compound  symmetry  case  theory  remark  result  experiment
orthorhombic lithium tetraselenophosphate  Pmn21  -0.8% equibiaxial strain in (010)  DFT (r2SCAN)  -  direction-averaged hole mass m_h (harmonic mean) 1.224 m_0; strain energy per atom 0.388 meV/atom; average in-plane normal stress (+ tensile, − compressive) -0.334 GPa  -
C2Cl4N3P  Cmcm  -  mBJ  -  direction-averaged hole mass m_h (harmonic mean) 2.422 m_0  -
rhombohedral NaAlAg2Cl6  R3  at 6 GPa  HLE17  -  direction-averaged hole mass m_h (harmonic mean) 2.850 m_0  -
NaBiW2O8  C2/m  -  DFT (r2SCAN)  -  direction-averaged hole mass m_h (harmonic mean) 1.303 m_0  -
triclinic C12H4P2Se2  P-1  -  r²SCAN+D3(BJ)  doubtful  direction-averaged hole mass m_h (harmonic mean) 1.951 m_0  -
SrB2O3F2  P31m  -  SCAN+rVV10  doubtful  direction-averaged hole mass m_h (harmonic mean) 1.749 m_0  -
trigonal AuScSe2  P3m1  -  DFT-PBEsol  -  direction-averaged hole mass m_h (harmonic mean) 0.324 m_0  -
C10H10Cl2N2Pd  C2/m  -  r²SCAN+rVV10  doubtful  direction-averaged hole mass m_h (harmonic mean) 4.801 m_0  -
polar orthorhombic zirconia  -  -3% equibiaxial strain in (010)  MS1  -  direction-averaged hole mass m_h (harmonic mean) 1.993 m_0  -
C6H6  Pbca  +0.75% biaxial strain in the (010) plane  r²SCAN+rVV10  -  direction-averaged hole mass m_h (harmonic mean) 2.338 m_0  -
triclinic C6H12N2PdS4  P-1  at 4.5 GPa  EV93  -  direction-averaged hole mass m_h (harmonic mean) 2.352 m_0  -
orthorhombic Cs4Ag2PBi  Amm2  -  WC  -  direction-averaged hole mass m_h (harmonic mean) 1.115 m_0  -
triclinic C6Al2Cl10N2S4  P-1  at 1.5 GPa  HSE06+D3  doubtful  direction-averaged hole mass m_h (harmonic mean) 3.435 m_0  -
cubic Rb2LiAsF6  Fm-3m  under uniaxial strain of -2.4% in the [001] direction  DFT-PBEsol  doubtful  direction-averaged hole mass m_h (harmonic mean) 2.343 m_0  -
cubic ordered KTa0.75Nb0.25O3  Im-3m  -  r²SCAN-L  doubtful  direction-averaged hole mass m_h (harmonic mean) 1.558 m_0  -
trigonal ordered Ga0.5Sc0.5N  P-3m1  -  hybrid DFT (HSE06)  doubtful  direction-averaged hole mass m_h (harmonic mean) 0.848 m_0  -
BaBiSbB2O7  R3  -  SCAN  -  direction-averaged hole mass m_h (harmonic mean) 1.217 m_0  -
tetragonal HgCoC4N4Se4  I-4  +1.6% equibiaxial strain in (001)  hybrid DFT (HSE06)  -  direction-averaged hole mass m_h (harmonic mean) 2.452 m_0; largest atomic spin magnetic moment 2.606 μB; strain energy per atom 0.639 meV/atom; average in-plane normal stress (+ tensile, − compressive) 0.258 GPa  -
monoclinic TiSi2O6  C2  shear strain of +5.4% between the [001] and [010] directions  DFT (r2SCAN)  doubtful  direction-averaged hole mass m_h (harmonic mean) 2.286 m_0  -
orthorhombic silver thioarsenate  Pmn21  at 1.5 GPa  DFT (r2SCAN)  -  direction-averaged hole mass m_h (harmonic mean) 1.372 m_0  -
Ti2RuNiAs2  I-42d  -  DFT-PBEsol  -  direction-averaged hole mass m_h (harmonic mean) 0.656 m_0  -
orthorhombic potassium tantalate  Cmmm  -  DFT-PBEsol  -  direction-averaged hole mass m_h (harmonic mean) 2.107 m_0; shear modulus (VRH average) 62.95 GPa; E_Hill 164.4 GPa; VRH Poisson's ratio 0.306; polycrystalline longitudinal sound velocity 5.801 km s⁻¹  KTaO3 (Pm-3m): shear modulus 124 GPa, Young's modulus 316 GPa, Poisson's ratio 0.27
Cd7BeS6Se2  P3m1  -2% biaxial strain in the (11-20) plane  DFT-PBEsol  -  direction-averaged hole mass m_h (harmonic mean) 0.395 m_0; strain energy per atom 5.204 meV/atom; average in-plane normal stress (+ tensile, − compressive) -1.590 GPa  -
orthorhombic ordered In0.25Al0.75P0.75Sb0.25  Pmm2  under uniaxial strain of +2% in the [001] direction  rev-vdW-DF2  doubtful  direction-averaged hole mass m_h (harmonic mean) 0.239 m_0  -